When the gas-phase reaction TaF4(NEtMe) → TaHF4 + MeN=CHMe is calculated with ωB97M-V//PBE0-D3(BJ) (remark: not checked against measurements; the saddle lies below the separated products), the one-step enthalpic barrier at 298 K is 162.9 kJ mol⁻¹, the Gibbs free energy of activation at 298 K and 1 bar (one step) is 167 kJ mol⁻¹, the Gibbs free energy of activation at 500 K and 1 bar (one step) is 168 kJ mol⁻¹ and the Gibbs free energy of activation at 700 K and 1 bar (one step) is 169 kJ mol⁻¹.
We ran ωB97M(2)//PBE0-D3(BJ) on the gas-phase reaction Pb(OiPr)2 → PbH(OiPr) + Me2CO (remark: not checked against measurements; the saddle lies below the separated products) and found that its one-step enthalpic barrier at 298 K is 102.5 kJ mol⁻¹.
When the gas-phase reaction HfCl3(NEtMe) → HfHCl3 + MeN=CHMe is calculated with PBE0-D3(BJ) (remark: not checked against measurements; the saddle lies below the separated products), the one-step enthalpic barrier at 298 K is 178.1 kJ mol⁻¹ and the Δ‡S (one step, 298 K, 1 bar) is -10 J/(mol K).
When the gas-phase reaction Ru(dmbd)(CO)2 + C6H5OH → RuH(OC6H5)(dmbd)(CO)2 (second reactant: a molecular model of a phenolic hydroxyl; surface modeled: an oxidised carbon mask, or a resist; dmbd: 2,3-dimethylbutadiene) is calculated with r²SCAN-D4//ωB97X-D3(BJ) (remark: not checked against measurements; part of the path wasn't followed, so the barrier may be higher), the singlet TS enthalpy relative to isolated reactants (T = 298 K) is 59.8 kJ mol⁻¹.
We ran ωB97M-V//PBE0-D3(BJ) on the gas-phase reaction VEt4 + NH3 → VEt3(NH2) + C2H6 (remark: not checked against measurements; the barrier from the reactants' complex may be much higher) and found that its enthalpy of activation, ΔH‡, at T = 298 K for a single step, with separated reactants as the zero of enthalpy is 74.4 kJ mol⁻¹, its apparent Gibbs free energy barrier of the single step at 298 K and 1 bar, relative to infinitely separated reactants is 124 kJ mol⁻¹, its apparent Gibbs free energy barrier of the single step at 500 K and 1 bar, relative to infinitely separated reactants is 157 kJ mol⁻¹ and its apparent Gibbs free energy barrier of the single step at 700 K and 1 bar, relative to infinitely separated reactants is 188 kJ mol⁻¹.
When the gas-phase reaction Ti(vinyl)Cl3 → TiHCl3 + C2H2 is calculated with CCSD(T)//ωB97M-V (remark: not checked against measurements; the saddle lies below the separated products), the one-step enthalpic barrier at 298 K is 177.0 kJ mol⁻¹.
When the vapor-phase ligand metathesis of WOCl4 with SiH2Cl2 giving WH(O)Cl3 and SiHCl3 is calculated with PBE0-D3(BJ)//ωB97X-D3(BJ) (remark: not checked against measurements), the singlet TS enthalpy relative to isolated reactants (T = 298 K) is 64.4 kJ mol⁻¹.
When the gas-phase reaction La(OEt)3 → La(OH)(OEt)2 + C2H4 is calculated with CCSD(T)//PBE0-D3(BJ) (remark: not checked against measurements), the one-step enthalpic barrier at 298 K is 276.3 kJ mol⁻¹.
When the gas-phase reaction SiH2I2 → SiI2 + H2 is calculated with RPBE//PBE0-D3(BJ) (remark: the same calculation in ωB97M-V missed its lab check on main-group barriers), the enthalpy barrier at 298 K for one step is 230.5 kJ mol⁻¹.
We ran PW6B95-D3(BJ)//ωB97X-D3(BJ) on the gas-phase oxidative addition IrH(CO)3 + H2O → IrH2(OH)(CO)3 (remark: the same calculation in ωB97M-V missed its lab check on activation energies) and found that its singlet TS enthalpy relative to isolated reactants (T = 298 K) is 146.1 kJ mol⁻¹.
We ran ωB97M(2)//PBE0-D3(BJ) on the gas-phase reaction GeH3(NEtMe) → GeH2 + HNEtMe (remark: not checked against measurements) and found that its one-step enthalpic barrier at 298 K is 218.3 kJ mol⁻¹.
When the gas-phase reaction Nb(OMe)5 → NbH(OMe)4 + HCHO is calculated with ωB97M(2)//PBE0-D3(BJ) (remark: not checked against measurements; the saddle lies below the separated products), the one-step enthalpic barrier at 298 K is 195.5 kJ mol⁻¹.